RPBE//r2SCAN+rVV10 gives the etch step (*Ge)2(*GeBr)GeBr + HF(g) → (*Ge)2GeBrF + *GeHBr (HF breaking the Ge-Ge dimer bond) on (100) germanium with a 2×1 dimer reconstruction and every dimer atom singly Br-terminated (supercell cross-section 1.28 nm²) (remark: not checked against measurements) a pre-reaction adsorption energy (negative = favorable) of 0.28 eV, a product energy minus the sum of the isolated reactant energies of 1.24 eV and a ΔE_rxn (separated reactants → product, best site found) of 1.27 eV.

HSE06-D3(BJ)//r2SCAN+rVV10 gives the reaction O-AlEt2* + H → O-AlEt* + C2H6 (ligand's removal by a hydrogen atom; following O-H* + AlEt3 → O-AlEt2* + C2H6; the grafted Al is bonded to one O and one OH of the surface) on low-cristobalite SiO2(101) carrying 4.9 single (Q³) SiOH groups per 100 Å² (slab area 1.63 nm² per cell) (remark: not checked against measurements) an adsorption energy prior to reaction (negative values indicate binding) of 0.06 eV, a reaction energy after byproduct desorption, relative to the separated reactants of -0.95 eV, an E(adsorbed products before desorption) − E(separated reactants) of -1.24 eV and a desorption energy of the gas-phase product of 0.30 eV.

HSE06-D3(BJ)//r2SCAN+rVV10 predicts that the etch step F2(g) → F (on the site's own Si and its neighbour Si) + F (on the site's own Si), with the surface's Si-Si parted (the first reaction of F2 near the Si-Si back bond of (*Si)(*SiF)SiF2; once the site has reacted with 1 F2) on Si(110), with one F on each top Si atom (1.25 nm² cell) (remark: not checked against measurements) has a pre-reaction adsorption energy (negative = favorable) of -0.05 eV and a product energy minus the sum of the isolated reactant energies of -6.92 eV.

RPBE//r2SCAN+rVV10 gives the reaction H2O(g) → OH* + H* (dissociative adsorption; OH goes to the In atom and H to the N atom) at two top atoms that face each other across a trough (bare In and bare N) on InN(10-10) clean surface (periodic surface cell, 1.61 nm²) (remark: not checked against measurements) an adsorption energy prior to reaction, negative for binding of -0.39 eV and a reaction energy with the separated reactants as the zero of energy, to the product of -1.53 eV.

RPBE//r2SCAN+rVV10 gives the etch step CCl4(g) → CCl3 (near the surface, with no covalent bond to it) + Cl (on 2 Zr), where the CCl3 is held as a cation (CCl4 breaking its C-Cl bond) on unmodified (001) face of monoclinic-phase ZrO2 (1.07 nm^2 surface supercell) (remark: not checked against measurements; the surface is metastable, as it has a lower form) a pre-reaction adsorption energy, negative for a bound state of 0.36 eV and a reaction energy with the separated reactants as the zero of energy of 1.12 eV.

rev-vdW-DF2//r2SCAN+rVV10 predicts that the ligand transfer F* + SiHCl(CH3)2 → Cl* + SiHF(CH3)2, which hands Cl to a top Sn atom (originally bonded to 5 O and 1 F) on fluorinated rutile SnO2(110), with 9.3 F per nm² (1.29 nm² cell) (remark: not checked against measurements; sensitive to the slab's thickness) has a pre-reaction adsorption energy, negative for a bound state of -0.45 eV, a reaction energy ΔE = E(separated products) − E(separated reactants) of -0.61 eV, an energy of reaction from the isolated reactants to the adsorbed products, without desorption of -1.02 eV and a product desorption energy of 0.40 eV.

RPBE//r2SCAN+rVV10 predicts that the reaction N-H* + SiH3(NiPr2) → N-SiH3* + HNiPr2 (first ligand exchange) on GaN(10-10), with one NH2 on each top Ga and one H on each top N (0.99 nm² cell) (remark: not checked against measurements) has an adsorption energy prior to reaction (negative values indicate binding) of 0.37 eV, a reaction energy after byproduct desorption, relative to the separated reactants of 0.01 eV, a reaction energy from separated reactants to separated products at the most favorable site found of -0.15 eV, an E(adsorbed products before desorption) − E(separated reactants) of 0.51 eV and a desorption energy of the gas-phase product of -0.50 eV.

ωB97M-V//r2SCAN+rVV10 gives the reaction Ga(C2H5)3(g) → Ga(C2H5)2* + C2H5* (dissociative adsorption) at two atoms of one trimer (bare As and bare As) on bare InAs(111)B-(2×2) (periodic surface cell, 1.92 nm²) (remark: not checked against measurements) an adsorption energy prior to reaction, negative for binding of -0.96 eV and a reaction energy ΔE, separated reactants → product, at the most favorable site found of -1.49 eV.

RPBE//r2SCAN+rVV10 gives the reaction MoCl5 → MoCl4* + Cl* (dissociative adsorption) on clean Ni(111) (periodic surface cell, 0.83 nm²) (remark: not checked against measurements) an adsorption energy prior to reaction, negative for binding of -1.63 eV, a reaction energy with the separated reactants as the zero of energy, to the product of -1.56 eV and a reaction energy ΔE, separated reactants → product, at the most favorable site found of -1.77 eV.

HSE06-D3(BJ)//r2SCAN+rVV10 predicts that the reaction Si2H6(g) → SiH3* + SiH3* (dissociative adsorption) at the two atoms of one dimer (bare Si and bare Si) on 2×1-reconstructed 3C-SiC(001) surface, otherwise fully H-terminated (periodic surface cell, 1.52 nm²) (remark: not checked against measurements) has an adsorption energy prior to reaction, negative for binding of -0.89 eV and a reaction energy with the separated reactants as the zero of energy, to the product of -3.45 eV.

rev-vdW-DF2//r2SCAN+rVV10 gives the etch step (*GeH)(*Si)2Si(OH) + HCl(g) → (*Si)2SiCl(OH) + *GeH2 (HCl breaking the Si-Ge dimer bond) on Si0.5Ge0.5(100) with Si–Ge dimers carrying OH on Si and H on Ge, on alternate sides of the row (before the step the site Si has bonds of 1.66 (to O), 2.35 and 2.37 (to Si) and 2.47 Å (to Ge), 1.22 nm² slab cell) (remark: not checked against measurements; one random arrangement of the alloy) a pre-reaction adsorption energy, negative for a bound state of -0.46 eV and a reaction energy with the separated reactants as the zero of energy of -0.99 eV.

r2SCAN+rVV10 gives the reaction B-N-H* + AlMe3 → B-N-AlMe2* + CH4 (next cycle's ligand exchange; following N-H* + BCl3 → N-BCl2* + HCl and then N-BCl2* + NH3 → N-BCl(NH2)* + HCl and then N-BCl(NH2)* + NH3 → N-B(NH2)2* + HCl; the grafted B is bonded to one NH of the surface) on β-Si3N4(0001) slab with 6.0 NH2 and 6.0 NH surface sites per nm² (slab area 1.50 nm² per cell) (remark: not checked against measurements) an adsorption energy prior to reaction (negative values indicate binding) of -1.48 eV, a reaction energy after byproduct desorption, relative to the separated reactants of -1.97 eV, a reaction energy from separated reactants to separated products at the most favorable site found of -2.08 eV, an E(adsorbed products before desorption) − E(separated reactants) of -2.07 eV and a desorption energy of the gas-phase product of 0.10 eV.

ωB97M-V//r2SCAN+rVV10 predicts that the ligand transfer F* + PCl3 → Cl* + PFCl2, which hands Cl to a top Hf atom (originally bonded to 5 F and 3 O) on fluorinated monoclinic HfO2(-111) surface at a F coverage of 18.3 nm⁻² (1.31 nm^2 surface supercell) (remark: not checked against measurements; the starting site has a lower form; the surface is metastable, as it has a lower form) has a pre-reaction adsorption energy, negative for a bound state of -0.58 eV, an energy of reaction from the isolated reactants to the adsorbed products, without desorption of -0.02 eV and a reaction energy from the separated reactants to the separated products, in the surface's lowest form found of 0.03 eV.

rev-vdW-DF2//r2SCAN+rVV10 gives the reaction O-H* + SiCl4 → O-SiCl3* + HCl (first ligand exchange) on In2O3(111) (bixbyite, hydroxylated, 3.4 bridging OH per nm²) (slab area 1.78 nm² per cell) (remark: not checked against measurements; includes a rearrangement of the surface) an adsorption energy prior to reaction (negative values indicate binding) of -1.23 eV.

HSE06-D3(BJ)//r2SCAN+rVV10 predicts that the etch step *AsH + HF(g) → F (on 1 Ga) + *AsH-H (HF splitting its H-F bond; once the site has reacted with 1 HF) on clean In0.5Ga0.5As(110) surface (supercell cross-section 1.46 nm²) (remark: not checked against measurements; the alloy is an ordered stand-in) has a pre-reaction adsorption energy (negative = favorable) of -0.98 eV and a product energy minus the sum of the isolated reactant energies of 0.16 eV.

RPBE//r2SCAN+rVV10 gives the ligand transfer O* + BBr3 → O-BBr2* + Br*, which hands Br to a top Al atom (originally bonded to 3 O) on a-Al2O3 surface, no adsorbates (1.11 nm^2 surface supercell) (remark: not checked against measurements; one patch of a glass that a learned potential made) a pre-reaction adsorption energy, negative for a bound state of -1.23 eV and a reaction energy with the separated reactants as the zero of energy of -1.92 eV.